When InTe2 in P-3m1 is calculated with r2SCAN+D3(BJ), the formation enthalpy is -0.24 eV/atom.

When VMnFeGa in P4_222 is calculated with PBEsol, the formation enthalpy is -0.31 eV/atom.

When Sr2LiAgIn4Sn2 in Amm2 is calculated with PET-OMat-S (machine-learned potential), the formation enthalpy is -0.38 eV/atom.

When UIr2Si2 in P4/nmm is calculated with AM05 (remark: not the ground state; doubtful: it includes the strain energy of another functional's geometry), the formation enthalpy is -0.78 eV/atom.

We ran r2SCAN on Na2MgH4 in I4/mmm and found that its formation enthalpy is -0.28 eV/atom.

We ran rev-vdW-DF2 on VW3Se8 in Pmm2 and found that its formation enthalpy is -0.58 eV/atom.

When Zr3Fe2Cu in Cmmm is calculated with PBEsol, the formation enthalpy is -0.20 eV/atom.

We ran LDA on Al4Ta3NbO16 in C2 (remark: doubtful: it includes the strain energy of another functional's geometry) and found that its formation enthalpy is -3.32 eV/atom.

We ran LAK on In2GaAlAs4 in R3m (remark: doubtful: it includes the strain energy of another functional's geometry) and found that its formation enthalpy is -0.45 eV/atom.

We ran r2SCAN on NbAsO5 in P4/nmm and found that its formation enthalpy is -2.15 eV/atom.

When Mg2Cd2ZnTe5 in R3m is calculated with MACE-MPA-0 (machine-learned potential), the formation enthalpy is -0.47 eV/atom.

When Ti4CrFe3 in P4/mmm is calculated with r2SCAN (remark: doubtful: it includes the strain energy of another functional's geometry), the formation enthalpy is -0.11 eV/atom.

We ran SCAN+rVV10 on KNa2VO4 in I-42m and found that its formation enthalpy is -2.44 eV/atom.

We ran vdW-DF-cx on VRu2Ga in Pm-3m (remark: doubtful: it includes the strain energy of another functional's geometry) and found that its formation enthalpy is -0.41 eV/atom.

When Y3Co3Sn in Cmcm is calculated with r2SCAN, the formation enthalpy is -0.29 eV/atom.

We ran vdW-DF-C09 on Y2ScInN4 in Pmmm (remark: doubtful: it includes the strain energy of another functional's geometry) and found that its formation enthalpy is -1.72 eV/atom.

We ran HSE06 on SrAu3Al2 in P6/mmm and found that its formation enthalpy is -0.56 eV/atom.

We ran GAM on RuNi6Pd2 in Immm (remark: doubtful: it includes the strain energy of another functional's geometry) and found that its formation enthalpy is 0.07 eV/atom.

We ran vdW-DF2 on Pb5HgSeTe5 in P3m1 (remark: doubtful: it includes the strain energy of another functional's geometry) and found that its formation enthalpy is -0.33 eV/atom.

When Lu2Zn3Si in Fmmm is calculated with r2SCAN, the formation enthalpy is -0.52 eV/atom.

We ran vdW-DF-cx on MnCo4Ge6 in I-42m (remark: doubtful: it includes the strain energy of another functional's geometry) and found that its formation enthalpy is -0.19 eV/atom.

When FeRh2Pt3 in P3m1 is calculated with r2SCAN (remark: doubtful: it includes the strain energy of another functional's geometry), the formation enthalpy is -0.06 eV/atom.

We ran LAK on Ca3Ag2AsP3 in Cm (remark: doubtful: it includes the strain energy of another functional's geometry) and found that its formation enthalpy is -0.66 eV/atom.

When ordered TiSi0.5Ge1.5 in C2 is calculated with OFR2 (remark: doubtful: it includes the strain energy of another functional's geometry), the formation enthalpy is -0.42 eV/atom.

We ran vdW-DF-cx on Mg2Cd5STe6 in Cm (remark: doubtful: it includes the strain energy of another functional's geometry) and found that its formation enthalpy is -0.53 eV/atom.

We ran SevenNet-l3i5 (machine-learned potential) on Ca8Mg6AlCd in Cmmm and found that its formation enthalpy is -0.13 eV/atom.

When ZnHg2S3 in Cc is calculated with r2SCAN, the formation enthalpy is -0.45 eV/atom.

When Ba4RhAg3 in R-3m is calculated with HSE06, the formation enthalpy is -0.21 eV/atom.

When Ti5Mo3 in P4/mmm is calculated with HSE06, the formation enthalpy is 0.00 eV/atom.

When AgLi2InF6 in R3 is calculated with SevenNet-0 (machine-learned potential), the formation enthalpy is -2.35 eV/atom.

When BaPt2BiSb in P2_1/m is calculated with N12 (remark: doubtful: it includes the strain energy of another functional's geometry), the formation enthalpy is -0.69 eV/atom.

We ran LDA on NaLiRu2Se6 in C2 (remark: doubtful: it includes the strain energy of another functional's geometry) and found that its formation enthalpy is -0.42 eV/atom.